1. surface reaction CFO_ads → CO_ads + F_ads on single-crystal Ir(211): harmonic transition-state theory on r2SCAN+rVV10//rev-vdW-DF2 (remark: the same calculation in rev-vdW-DF2 missed its lab check on barriers; the saddle is mainly another motion than the bond's breaking) log10 of the forward rate constant in s⁻¹ (200 °C) 6.9, log10 of the forward rate constant in s⁻¹ (300 °C) 8.0, log10 of the forward rate constant in s⁻¹ (400 °C) 8.8, log10 of the backward rate constant in s⁻¹ (300 °C, per site at unit coverages) -3.2
2. reaction Rh(cyclo[CCH2CH2CHCHCH2CH2CH])(Cp)* → Rh(Cp)* + cyclo[CCH2CH2CHCHCH2CH2CH]* on Rh(211): harmonic transition-state theory on r2SCAN+rVV10//rev-vdW-DF2 (remark: the same calculation in rev-vdW-DF2 missed its lab check on barriers; the barrier may be far too high, as the path may not begin at the reactant's lowest pose; only an estimate, as no saddle converged; the slab's lower magnetic state isn't used) log10 of the forward rate constant in s⁻¹ (200 °C) -1.2, log10 of the forward rate constant in s⁻¹ (300 °C) 1.2, log10 of the forward rate constant in s⁻¹ (400 °C) 2.9, log10 of the backward rate constant in s⁻¹ (300 °C, per site at unit coverages) -1.0
3. the reaction CH3* → CH2* + H* on Ru(10-15): harmonic transition-state theory on optB88-vdW//rev-vdW-DF2 (remark: the same calculation in rev-vdW-DF2 missed its lab check on barriers) log10 of the forward rate constant in s⁻¹ (200 °C) 7.4, log10 of the forward rate constant in s⁻¹ (300 °C) 8.3, log10 of the forward rate constant in s⁻¹ (400 °C) 9.0, log10 of the backward rate constant in s⁻¹ (300 °C, per site at unit coverages) 7.5
4. reaction SiH2I2* → SiH2I* + I* on Si-terminated ZrSi2(021) (axes c < a < b): harmonic transition-state theory on RPBE//rev-vdW-DF2 (remark: the reactant is unbound in this method, so this means little) log10 of the forward rate constant in s⁻¹ (200 °C) 13.0, log10 of the forward rate constant in s⁻¹ (300 °C) 13.1, log10 of the forward rate constant in s⁻¹ (400 °C) 13.1
5. the reaction Cu(acac)2* → Cu(acac)* + acac* on Al-terminated θ-CuAl2(001) precovered with 1.6 CH3CH(CH2)CH3 per nm², 1.83 nm² cell, acac: acetylacetonate: harmonic transition-state theory on r2SCAN+rVV10//rev-vdW-DF2 (remark: the same calculation in rev-vdW-DF2 missed its lab check on clean surfaces' barriers; a bond is so stretched that an adsorbate may be little more than its pieces; the layer rearranges into a lower form than its reference; a pose with a barely broken bond is lower; an adsorbed state may be short-lived; it may split as it lands; the surface itself rearranges; counts from the reactant's rearranged layer; no saddle, as the path falls straight to the products; may be too fast, as any rise to the separated fragments isn't counted) log10 of the forward rate constant in s⁻¹ (200 °C) 11.3, log10 of the forward rate constant in s⁻¹ (300 °C) 11.5, log10 of the forward rate constant in s⁻¹ (400 °C) 11.7
6. the reaction Mo((CH3)3CN)2Cl2* + Zn* → Mo((CH3)3CN)2Cl* + ZnCl* on Mo(110): harmonic transition-state theory on RPBE//rev-vdW-DF2 log10 of the forward rate constant in s⁻¹ (200 °C, per site at unit coverages) 9.4, log10 of the forward rate constant in s⁻¹ (300 °C, per site at unit coverages) 10.1, log10 of the forward rate constant in s⁻¹ (400 °C, per site at unit coverages) 10.6, log10 of the backward rate constant in s⁻¹ (300 °C, per site at unit coverages) 12.9
7. *(CH₃)₃CNH₂ → *(CH₃)₃CNH + *H on Mo₃Si(110) (Si-terminated): harmonic transition-state theory on rev-vdW-DF2 (remark: this method missed its lab check on barriers) log10 of the forward rate constant in s⁻¹ (200 °C) 2.3, log10 of the forward rate constant in s⁻¹ (300 °C) 4.3, log10 of the forward rate constant in s⁻¹ (400 °C) 5.7, log10 of the backward rate constant in s⁻¹ (300 °C, per site at unit coverages) 4.0, log10 of the reaction probability per collision from the gas (300 °C) -3.2
8. dissociation of adsorbed SiH₂Cl into SiHCl* and H* on Si-terminated t-MoSi₂(112) (tetragonal): harmonic transition-state theory on r2SCAN+rVV10//rev-vdW-DF2 (remark: the same calculation in rev-vdW-DF2 missed its lab check on barriers; no saddle, as the path falls straight to the products) log10 of the forward rate constant in s⁻¹ (200 °C) 8.2, log10 of the forward rate constant in s⁻¹ (300 °C) 8.9, log10 of the forward rate constant in s⁻¹ (400 °C) 9.3, log10 of the backward rate constant in s⁻¹ (300 °C, per site at unit coverages) 5.5
9. surface reaction HCOOH* + Cl* ⟶ HCOO* + HCl* on the W(110) slab: harmonic transition-state theory on RPBE//rev-vdW-DF2 (remark: a lower path, on which other bonds change too, may exist) log10 of the forward rate constant in s⁻¹ (200 °C, per site at unit coverages) 0.6, log10 of the forward rate constant in s⁻¹ (300 °C, per site at unit coverages) 2.9, log10 of the forward rate constant in s⁻¹ (400 °C, per site at unit coverages) 4.6, log10 of the backward rate constant in s⁻¹ (300 °C, per site at unit coverages) 10.8
10. reaction Ni(tmeda)Cl2* → Ni(CH3N(CH2)CH2CH2N(CH3)CH3)Cl2* + H* on Al/Ni-terminated NiAl(110) precovered with 12.2 Al per nm², 1.64 nm² cell, tmeda: tetramethylethylenediamine: harmonic transition-state theory on RPBE//rev-vdW-DF2 (remark: an adsorbed state may be short-lived; it may split as it lands; only an estimate, as no saddle converged; may be too fast, as any rise to the separated fragments isn't counted; may be bound too weakly, as this method favours another spin) log10 of the forward rate constant in s⁻¹ (200 °C) -1.3, log10 of the forward rate constant in s⁻¹ (300 °C) 0.9, log10 of the forward rate constant in s⁻¹ (400 °C) 2.5
11. conversion of H₂O* + I* to HI* + OH* on the Si-terminated (011) slab of RhSi in the MnP structure (unit cell with b < a < c): harmonic transition-state theory on optB88-vdW//rev-vdW-DF2 (remark: the same calculation in rev-vdW-DF2 missed its lab check on barriers; a lower minimum lies just before the saddle; the saddle is mainly another motion than the bond's breaking) log10 of the forward rate constant in s⁻¹ (200 °C, per site at unit coverages) 9.6, log10 of the forward rate constant in s⁻¹ (300 °C, per site at unit coverages) 10.0, log10 of the forward rate constant in s⁻¹ (400 °C, per site at unit coverages) 10.3